ordered Cs0.5K0.5TlF2 (space group #10) / r²SCAN / EFG Vzz (Cs): -3.92 ×10²¹ V/m² / Cs-site field-gradient asymmetry parameter: 0.75 / magnitude of the Cs quadrupole coupling constant: 0.325 MHz / highest zero-field quadrupole resonance frequency of the Cs nuclei: 0.065 MHz / EFG Vzz (K): 0.96 ×10²¹ V/m² / K-site field-gradient asymmetry parameter: 0.89
Sc4Pd15In (space group #123) / r²SCAN / EFG Vzz (In): 0.24 ×10²¹ V/m² / In-site field-gradient asymmetry parameter: 0.00 / magnitude of the In quadrupole coupling constant: 4.41 MHz / highest zero-field quadrupole resonance frequency of the In nuclei: 0.735 MHz
C13H15ClO7 (space group #1) / r²SCAN+rVV10 / EFG Vzz (Cl): 33.3 ×10²¹ V/m² / Cl-site field-gradient asymmetry parameter: 0.05 / magnitude of the Cl quadrupole coupling constant: 65.8 MHz / highest zero-field quadrupole resonance frequency of the Cl nuclei: 32.9 MHz
Ti2Bi3Sb (space group Fmm2) / r²SCAN / EFG Vzz (Ti): -3.12 ×10²¹ V/m² / Ti-site field-gradient asymmetry parameter: 0.10 / magnitude of the Ti quadrupole coupling constant: 18.6 MHz / highest zero-field quadrupole resonance frequency of the Ti nuclei: 3.99 MHz / EFG Vzz (Sb): -18.6 ×10²¹ V/m² / Sb-site field-gradient asymmetry parameter: 0.68
CdNiGe2O6 (space group #15) / r²SCAN+U / EFG Vzz (Cd): -9.88 ×10²¹ V/m² / Cd-site field-gradient asymmetry parameter: 0.02 / EFG Vzz (Ni): -1.42 ×10²¹ V/m² / Ni-site field-gradient asymmetry parameter: 0.26 / magnitude of the Ni quadrupole coupling constant: 5.57 MHz / highest zero-field quadrupole resonance frequency of the Ni nuclei: 2.82 MHz
BaRh (space group Cmcm) / r²SCAN / EFG Vzz (Ba): 3.84 ×10²¹ V/m² / Ba-site field-gradient asymmetry parameter: 0.53 / magnitude of the Ba quadrupole coupling constant: 21.9 MHz / highest zero-field quadrupole resonance frequency of the Ba nuclei: 11.5 MHz / EFG Vzz (Rh): 4.57 ×10²¹ V/m² / Rh-site field-gradient asymmetry parameter: 0.58
WNi9Ge2 (space group #123) / r²SCAN / EFG Vzz (W): 9.68 ×10²¹ V/m² / W-site field-gradient asymmetry parameter: 0.00 / EFG Vzz (Ge): 1.04 ×10²¹ V/m² / Ge-site field-gradient asymmetry parameter: 0.00 / magnitude of the Ge quadrupole coupling constant: 4.94 MHz / highest zero-field quadrupole resonance frequency of the Ge nuclei: 0.823 MHz
NaHg6F12 (space group #148) / r²SCAN / EFG Vzz (Na): 1.09 ×10²¹ V/m² / Na-site field-gradient asymmetry parameter: 0.00 / magnitude of the Na quadrupole coupling constant: 2.73 MHz / highest zero-field quadrupole resonance frequency of the Na nuclei: 1.37 MHz
CuMnAsO6 (space group #163) / r²SCAN+U / EFG Vzz (Cu): 1.36 ×10²¹ V/m² / Cu-site field-gradient asymmetry parameter: 0.00 / magnitude of the Cu quadrupole coupling constant: 7.26 MHz / highest zero-field quadrupole resonance frequency of the Cu nuclei: 3.63 MHz / EFG Vzz (Mn): 0.24 ×10²¹ V/m² / Mn-site field-gradient asymmetry parameter: 0.00
C15H13ClNO2PSe (space group #2) / r²SCAN+rVV10 / EFG Vzz (P): 7.08 ×10²¹ V/m² / P-site field-gradient asymmetry parameter: 0.87 / EFG Vzz (N): -8.10 ×10²¹ V/m² / N-site field-gradient asymmetry parameter: 0.11 / magnitude of the N quadrupole coupling constant: 4.00 MHz / highest zero-field quadrupole resonance frequency of the N nuclei: 3.11 MHz
Tl2CaP4O12 (space group #82) / r²SCAN / EFG Vzz (P): -8.25 ×10²¹ V/m² / P-site field-gradient asymmetry parameter: 0.57
FeAlO4 (space group #109) / r²SCAN+U / EFG Vzz (Fe): -2.04 ×10²¹ V/m² / Fe-site field-gradient asymmetry parameter: 0.69 / EFG Vzz (Al): -0.68 ×10²¹ V/m² / Al-site field-gradient asymmetry parameter: 0.37 / magnitude of the Al quadrupole coupling constant: 2.40 MHz / highest zero-field quadrupole resonance frequency of the Al nuclei: 0.702 MHz
ordered Rb1.5Na0.5AgAs (space group #6) / r²SCAN+rVV10 / EFG Vzz (Na): 0.93 ×10²¹ V/m² / Na-site field-gradient asymmetry parameter: 0.60 / magnitude of the Na quadrupole coupling constant: 2.33 MHz / highest zero-field quadrupole resonance frequency of the Na nuclei: 1.23 MHz / EFG Vzz (Ag): -20.4 ×10²¹ V/m² / Ag-site field-gradient asymmetry parameter: 0.24
LaIn2GaI6 (space group #146) / r²SCAN+rVV10 / EFG Vzz (La): 1.21 ×10²¹ V/m² / La-site field-gradient asymmetry parameter: 0.00 / magnitude of the La quadrupole coupling constant: 6.00 MHz / highest zero-field quadrupole resonance frequency of the La nuclei: 1.29 MHz / EFG Vzz (Ga): 0.74 ×10²¹ V/m² / Ga-site field-gradient asymmetry parameter: 0.00
ordered TiSe0.5S1.5 (space group #6) / r²SCAN+rVV10 / EFG Vzz (Se): -4.76 ×10²¹ V/m² / Se-site field-gradient asymmetry parameter: 0.63
PdSBr3 (space group #15) / r²SCAN+rVV10 / EFG Vzz (S): -15.5 ×10²¹ V/m² / S-site field-gradient asymmetry parameter: 0.64 / magnitude of the S quadrupole coupling constant: 26.0 MHz / highest zero-field quadrupole resonance frequency of the S nuclei: 13.9 MHz
ordered CrMnFeGe0.5Si0.5 (space group #115) / r²SCAN / EFG Vzz (Ge): 5.43 ×10²¹ V/m² / Ge-site field-gradient asymmetry parameter: 0.00 / magnitude of the Ge quadrupole coupling constant: 25.7 MHz / highest zero-field quadrupole resonance frequency of the Ge nuclei: 4.29 MHz / EFG Vzz (Si): 0.96 ×10²¹ V/m² / Si-site field-gradient asymmetry parameter: 0.00
Sn4SeBr6 (space group Cm) / r²SCAN+rVV10 / EFG Vzz (Se): -30.3 ×10²¹ V/m² / Se-site field-gradient asymmetry parameter: 0.24
AuZn2Sn4 (space group R-3m) / r²SCAN / EFG Vzz (Zn): -2.93 ×10²¹ V/m² / Zn-site field-gradient asymmetry parameter: 0.00 / magnitude of the Zn quadrupole coupling constant: 8.64 MHz / highest zero-field quadrupole resonance frequency of the Zn nuclei: 2.59 MHz
NaPuTeSe (space group #160) / r²SCAN+rVV10 / EFG Vzz (Se): -1.11 ×10²¹ V/m² / Se-site field-gradient asymmetry parameter: 0.66
β2-Na2UF6 / r²SCAN+U / EFG Vzz (Na): 0.91 ×10²¹ V/m² / Na-site field-gradient asymmetry parameter: 0.10 / magnitude of the Na quadrupole coupling constant: 2.30 MHz / highest zero-field quadrupole resonance frequency of the Na nuclei: 1.15 MHz
TlHgRhF6 (space group #149) / r²SCAN / EFG Vzz (Tl): -3.55 ×10²¹ V/m² / Tl-site field-gradient asymmetry parameter: 0.00 / EFG Vzz (Rh): -2.53 ×10²¹ V/m² / Rh-site field-gradient asymmetry parameter: 0.00 / EFG Vzz (F): 12.2 ×10²¹ V/m² / F-site field-gradient asymmetry parameter: 0.85
La4Bi2O (space group #139) / r²SCAN+rVV10 / EFG Vzz (Bi): -5.51 ×10²¹ V/m² / Bi-site field-gradient asymmetry parameter: 0.00 / magnitude of the Bi quadrupole coupling constant: 56.2 MHz / highest zero-field quadrupole resonance frequency of the Bi nuclei: 9.37 MHz / EFG Vzz (O): 6.16 ×10²¹ V/m² / O-site field-gradient asymmetry parameter: 0.00
Sc4SbTeSe2 (space group #10) / r²SCAN / EFG Vzz (Sb): -0.60 ×10²¹ V/m² / Sb-site field-gradient asymmetry parameter: 0.23 / magnitude of the Sb quadrupole coupling constant: 7.83 MHz / highest zero-field quadrupole resonance frequency of the Sb nuclei: 2.32 MHz / EFG Vzz (Te): 3.93 ×10²¹ V/m² / Te-site field-gradient asymmetry parameter: 0.26